Simulation summary

At the RPBE//r2SCAN+rVV10 level, the removal of one surface atom as ZnF2(g) on initially bare amorphous InGaZnO4, after replacing 0.9 O per nm² by 2 F each (1.16 nm² cell) (remark: not checked against measurements; an upper bound; one patch of a glass that a learned potential made) shows a ΔE_removal at the most favorable site found, with any ligands drawn from the surface of 2.94 eV.
According to HSE06 hybrid DFT, a P_O center in low quartz (SiO2) (net spin 2 μB at charge +1 and 1 μB at charge 0) (remark: the spin is unsure; such energies were too low in their lab check) has a classical (Franck-Condon) emission energy for radiative electron capture at charge +1 of 4.27 eV, a vertical defect-to-conduction-band transition energy, initial charge 0 of 6.78 eV, a vertical luminescence energy for valence-band hole capture, initial defect charge 0 of 1.04 eV and an E_opt (vertical), hole photoionization to the valence band from charge +1 of 3.55 eV.